Computed values

At the r2SCAN ΔSCF on r2SCAN+rVV10 geometries level, a C atom (in C6H14N; bonded to H, N and 2 C; one of 2 alike) of the adsorbed product of the step SiH3(NiPr2) → SiH3* + NiPr2* on bare W(110) (coverage 0.88 per nm²) (remark: its lab check passed, but had no case like this; the product may have lower forms) shows a core-level C 1s binding energy (from the Fermi level, calibrated to one measured line) of 285.55 eV.
According to r2SCAN ΔSCF on r2SCAN+rVV10 geometries, a C atom (bonded to 3 H and C; C-C 1.52 Å) of intact adsorbed acetylacetone (enol) on clean β-Ga$_2$O$_3$(010) surface (adsorbate coverage of 0.73 per nm²) (remark: its lab check passed, but had no case like this; the surface is metastable, as it has a lower form; at best metastable, as a reacted form is lower; a bond of the surface opens) has a core-level C 1s binding energy (from the vacuum level of the adsorbate-free surface, calibrated to one measured line) of 289.96 eV.
According to PBEsol ΔSCF on r2SCAN+rVV10 geometries, a C atom (in C5O5W; bonded to O and W; C-O 1.14 Å, C-W 2.05 Å; one of 4 alike) of the adsorbed product of the step W(CO)6 → W(CO)5* + CO on α-cristobalite SiO$_2$(101) surface with 4.9 single silanol groups per nm² (adsorbate coverage of 0.61 per nm²) (remark: its lab check passed, but had no case like this; the product may have lower forms) has a core-level C 1s binding energy (from the vacuum level of the adsorbate-free surface, calibrated to one measured line) of 292.34 eV.
According to RPBE ΔSCF on r2SCAN+rVV10 geometries, a C atom (in C5H16NSi2; bonded to 3 H and Si; one of 5 alike) of reacted SiMe3(NHSiMe3) (split into C5H16NSi2 (on Pt) and CH3 (on Pt)) on bare Pt(111) (coverage 0.94 per nm²) (remark: its lab check passed, but had no case like this; other products may be lower) has a core-level C 1s binding energy (from the Fermi level, calibrated to one measured line) of 283.64 eV.
At the r2SCAN ΔSCF on r2SCAN+rVV10 geometries level, a C atom (in C2H3O2; bonded to 2 O and C) of reacted acetic acid (split into C2H3O2 (on Al) and H (on O)) on pristine (1$\bar{1}$02) facet of α-phase Al$_2$O$_3$ (adsorbate coverage of 0.82 per nm²) (remark: other products may be lower; less sure, as electrons probably drifted into a level that the hole pulls down) shows a core-level C 1s binding energy (from the vacuum level of the adsorbate-free surface, calibrated to one measured line) of 294.56 eV.
According to HSE06 ΔSCF on r2SCAN+rVV10 geometries, a C atom (in C6H14O3V; bonded to H, O and 2 C; one of 2 alike) of the adsorbed product of the step O-H* + VO(OiPr)3 → O-VO(OiPr)2* + iPrOH on hydroxylated m-HfO$_2$($\bar{1}$11) slab with 2.3 singly coordinated and 2.3 bridge-bonded OH groups per nm² of surface (adsorbate coverage of 0.76 per nm²) (remark: its lab check passed, but had no case like this; the product may have lower forms) has a core-level C 1s binding energy (from the vacuum level of the adsorbate-free surface, calibrated to one measured line) of 291.30 eV.
According to HSE06 ΔSCF on r2SCAN+rVV10 geometries, a C atom (bonded to H, O and 2 C) of intact adsorbed AlMe2(OiPr) on OH-terminated m-ZrO$_2$($\bar{1}$11) (4.5 bridging OH nm⁻²) (adsorbate coverage of 0.75 per nm²) (remark: its lab check passed, but had no case like this; a bond of the surface opens) has a core-level C 1s binding energy (from the vacuum level of the adsorbate-free surface, calibrated to one measured line) of 291.04 eV.
According to RPBE ΔSCF on r2SCAN+rVV10 geometries, a C atom (bonded to N and 3 C) of intact adsorbed Ta(NtBu)(NEt2)3 on bare (010) surface of NiSi (space group Pnma, b < a and b < c) (adsorbate coverage of 0.44 per nm²) (remark: its lab check passed, but had no case like this; the thin slab distorts; the surface is metastable, as it has a lower form; the hole is probably overscreened in this small cell; a charge-transfer final state, so the main line may lie higher) has a core-level C 1s binding energy (from the Fermi level, calibrated to one measured line) of 286.64 eV.
At the PBEsol ΔSCF on r2SCAN+rVV10 geometries level, a C atom (bonded to H and 2 O, and to O of the surface) of intact adsorbed HCOOH on hydroxylated (0001) slab of hexagonal La$_2$O$_3$ (OH coverage: 10.0 nm⁻²) (adsorbate coverage of 0.83 per nm²) (remark: its lab check passed, but had no case like this; one of several forms of this termination; the surface is metastable, as it has a lower form; at best metastable, as a reacted form is lower; a bond of the surface opens; a little less sure, as it converged slowly) shows a core-level C 1s binding energy (from the vacuum level of the adsorbate-free surface, calibrated to one measured line) of 292.54 eV.
At the RPBE ΔSCF on r2SCAN+rVV10 geometries level, a C atom (in C5H7O; bonded to 2 C, and to 3 Ti of the surface) of reacted acetylacetone (enol) (split into C5H7O (on Ti), O (on Ti) and H (on Ti)) on bare (0001)-oriented titanium surface (adsorbate coverage of 0.84 per nm²) (remark: its lab check passed, but had no case like this; other products may be lower) shows a core-level C 1s binding energy (from the Fermi level, calibrated to one measured line) of 283.62 eV.
According to HSE06 ΔSCF on r2SCAN+rVV10 geometries, a C atom (bonded to H and 2 C) of intact adsorbed Pt(MeCp)Me3 on clean β-Si$_3$N$_4$(0001) surface (adsorbate coverage of 0.67 per nm²) (remark: its lab check passed, but had no case like this; the surface is metastable, as it has a lower form; partly dissociated, with a bond stretched by over 18%; at best metastable, as a reacted form is lower) has a core-level C 1s binding energy (from the vacuum level of the adsorbate-free surface, calibrated to one measured line) of 290.08 eV.
At the PBEsol ΔSCF on r2SCAN+rVV10 geometries level, a C atom (bonded to 3 H and C) of intact adsorbed HNEtMe on bare Mo(110) (coverage 0.89 per nm²) (remark: its lab check passed, but had no case like this) shows a core-level C 1s binding energy (from the Fermi level, calibrated to one measured line) of 284.91 eV.
According to HSE06 ΔSCF on r2SCAN+rVV10 geometries, a C atom (in C6H16NSi; bonded to 3 H and C; one of 4 alike) of reacted SiH3(NiPr2) (split into C6H16FNSi (with F from the slab, with no bond to the surface) and H (on Si)) on F/Si(100)-(2×1) (1 ML, one F per dimer atom) (adsorbate coverage of 0.85 per nm²) (remark: its lab check passed, but had no case like this; other products may be lower) has a core-level C 1s binding energy (from the vacuum level of the adsorbate-free surface, calibrated to one measured line) of 290.13 eV.
At the RPBE ΔSCF on r2SCAN+rVV10 geometries level, a C atom (bonded to H, 2 C and In; one of 3 alike) of intact adsorbed InCp on bare Cu(111) (coverage 1.14 per nm²) (remark: its lab check passed, but had no case like this; a charge-transfer final state, so the main line may lie higher) shows a core-level C 1s binding energy (from the Fermi level, calibrated to one measured line) of 284.50 eV.
At the PBEsol ΔSCF on r2SCAN+rVV10 geometries level, a C atom (in C2H5Zn; bonded to 3 H and C) of reacted ZnEt2 (split into C2H5Zn (on F) and C2H5 (on Al)) on AlN(0001) with 3/4 ML of F (1 ML = one per top-layer Al atom) (adsorbate coverage of 1.00 per nm²) (remark: its lab check passed, but had no case like this; the slab has an unscreened polarization field; the slab's own field lowers the top's lines by roughly 0.55 eV against the substrate's; other products may be lower) shows a core-level C 1s binding energy (from the vacuum level of the adsorbate-free surface, calibrated to one measured line) of 289.55 eV.
According to RPBE ΔSCF on r2SCAN+rVV10 geometries, a C atom (bonded to 3 H and C; C-C 1.51 Å) of intact adsorbed Hf(NEtMe)4 on (2×2)-O_hcp/Ru(0001) at θ_O = 0.25 (adsorbate coverage of 0.57 per nm²) (remark: its lab check passed, but had no case like this) has a core-level C 1s binding energy (from the Fermi level, calibrated to one measured line) of 284.56 eV.
At the PBEsol ΔSCF on r2SCAN+rVV10 geometries level, a C atom (in CH3; bonded to 3 H, and to Pd of the surface) of the adsorbed product of the step AlMe3 → AlMe2* + Me* on bare (111)-oriented palladium surface (adsorbate coverage of 0.95 per nm²) (remark: its lab check passed, but had no case like this; the product may have lower forms) shows a core-level C 1s binding energy (from the Fermi level, calibrated to one measured line) of 283.02 eV.
At the PBEsol ΔSCF on r2SCAN+rVV10 geometries level, a C atom (in CH3; bonded to 3 H, and to P of the surface) of reacted InMe3 (split into C2H6In (on In and P) and CH3 (on P)) on pristine InP(110) (adsorbate coverage of 0.68 per nm²) (remark: its lab check passed, but had no case like this; other products may be lower) shows a core-level C 1s binding energy (from the vacuum level of the adsorbate-free surface, calibrated to one measured line) of 289.53 eV.
At the PBEsol ΔSCF on r2SCAN+rVV10 geometries level, a C atom (bonded to 3 H and N) of intact adsorbed MeNH2 on bare (111)-oriented iridium surface (adsorbate coverage of 0.98 per nm²) (remark: its lab check passed, but had no case like this) shows a core-level C 1s binding energy (from the Fermi level, calibrated to one measured line) of 285.48 eV.
At the r2SCAN ΔSCF on r2SCAN+rVV10 geometries level, a C atom (in C8H13Pt; bonded to 3 H and Pt, and to 2 Ta of the surface) of reacted Pt(MeCp)Me3 (split into C8H13Pt (on Ta) and CH3 (on Ta)) on bare (110)-oriented tantalum surface (adsorbate coverage of 0.81 per nm²) (remark: its lab check passed, but had no case like this; other products may be lower) shows a core-level C 1s binding energy (from the Fermi level, calibrated to one measured line) of 283.99 eV.
According to HSE06 ΔSCF on r2SCAN+rVV10 geometries, a C atom (bonded to O and 2 Co) of intact adsorbed dicobalt hexacarbonyl tert-butylacetylene on bare Ge(100) slab with p(2×2) dimer buckling (adsorbate coverage of 0.78 per nm²) (remark: its lab check passed, but had no case like this; partly dissociated, with a bond stretched by over 18%; less sure, as electrons probably drifted into a level that the hole pulls down) has a core-level C 1s binding energy (from the vacuum level of the adsorbate-free surface, calibrated to one measured line) of 291.75 eV.
At the PBEsol ΔSCF on r2SCAN+rVV10 geometries level, a C atom (in CH2O; bonded to 2 H and O, and to Co of the surface) of the adsorbed product of the step OMe* → H2C=O* + H* (earlier: OMe is adsorbed alone) on bare (0001)-oriented cobalt surface (adsorbate coverage of 1.19 per nm²) (remark: the product may have lower forms) shows a core-level C 1s binding energy (from the Fermi level, calibrated to one measured line) of 284.69 eV.
According to PBEsol ΔSCF on r2SCAN+rVV10 geometries, a C atom (bonded to 3 H and Al, and to Ga of the surface) of intact adsorbed AlMe3 on bare GaAs(110) (coverage 0.74 per nm²) (remark: its lab check passed, but had no case like this) has a core-level C 1s binding energy (from the vacuum level of the adsorbate-free surface, calibrated to one measured line) of 288.97 eV.
At the HSE06 ΔSCF on r2SCAN+rVV10 geometries level, a C atom (in C2H5OZn; bonded to 3 H and C) of the adsorbed product of the step O-ZnEt* + H2O2 → O-Zn(OEt)* + H2O (earlier: ZnEt2 binds at O-H and loses Et as C2H6) on hydroxylated wurtzite ZnO(0001) (5.6 bridging OH/nm²) (adsorbate coverage of 0.92 per nm²) (remark: its lab check passed, but had no case like this; the slab has an unscreened polarization field; the slab's own field lowers the top's lines by roughly 0.2 eV against the substrate's; the product may have lower forms) shows a core-level C 1s binding energy (from the vacuum level of the adsorbate-free surface, calibrated to one measured line) of 288.23 eV.